DFT results

Q: What does HSE06 give for the Ag-vacancy pair (Ag_Zn–Va_O) in ZnO (zinc monoxide) (charge +2, spin 1/2, about Cs symmetry, nucleus: Ag with 3 O at 2.04 to 2.13 Å, part of the defect and with the most spin) (remark: transition-metal guests' couplings missed their lab check; the orbital term is left out, and may be large)?
A: The ¹⁰⁷Ag HFC tensor eigenvalue with the smallest absolute value is 64.8 MHz, the second-strongest principal component of the silver-107 hyperfine interaction is 65.7 MHz, the ¹⁰⁷Ag A-tensor principal component (largest in magnitude) is 147 MHz and the A_iso,cp(¹⁰⁷Ag) is 15.7 MHz.

Task: estimate the HSE06 result for Si-site Ag (Ag_Si) in beta-trisilicon tetranitride (charge -2, spin 1/2, about Cs symmetry, nucleus: Ag with 4 N at 2.04 to 2.09 Å, part of the defect and with the most spin) (remark: transition-metal guests' couplings missed their lab check; the orbital term is left out, and may be large).
Answer: ¹⁰⁷Ag HFC tensor eigenvalue with the smallest absolute value 4.14 MHz, second-strongest principal component of the silver-107 hyperfine interaction 83.3 MHz, ¹⁰⁷Ag A-tensor principal component (largest in magnitude) 119 MHz and A_iso,cp(¹⁰⁷Ag) 15.3 MHz